Crystal & Space group & Theory & Remark & Result \\
\hline
intermetallic Ag7CuNi4Sn4 & Pm & MACE-MPA-0 (machine-learned potential) & without LO-TO splitting & ω_max(Γ) 186 cm⁻¹ \\
Hf2ZrMoN4 & P4mm & DFT-PBE & - & average DOS within approximately ±0.2 eV of the Fermi level 0.479 states/eV per atom \\